We ran DFT-HSE06 on a Ni atom occupying a Ga lattice site (Ni_Ga) in alpha-GaN (charge -1, spin 1, about C1 symmetry, nucleus: Ga with 4 N at 1.91 to 1.96 Å, 3.13 Å from the atom with the most spin) (remark: the isotropic part lacks core polarization) and found that its isotropic hf interaction constant a of ⁶⁹Ga is 9.86 MHz and its Ga-69 dipolar hyperfine constant A_dip (A∥ = A_iso + 2A_dip) is 0.90 MHz.